Computed values

Calculations on Zr$_2$RhNiCu$_2$In$_2$ in P$\bar{4}$m2, #115 with OFR2 yield a N(E) within ~0.4 eV of E$_F$ of 0.574 states/eV per atom.
With LDA, we obtain for bismuth replacing tantalum (site 1 of 3) in Hf$_3$Ta$_4$NbC$_8$ in P2/m, #10 (1 in 8) (remark: doubtful: it includes the strain energy of another functional's geometry) a substitution energy of 7.84 eV.